corundum (aluminium oxide), C-F pair (C_Al–F_O), charge +3, spin 1/2, about C1 symmetry, nucleus: Al with 6 O at 1.83 to 2.00 Å, 1.88 Å from the atom with the most spin by HSE06 (remark: the isotropic part lacks core polarization) => ²⁷Al principal hyperfine constant Aii (smallest in magnitude) -23.1 MHz, intermediate-magnitude principal value of the ²⁷Al hyperfine tensor -25.9 MHz, largest-magnitude principal component of A(²⁷Al) -26.4 MHz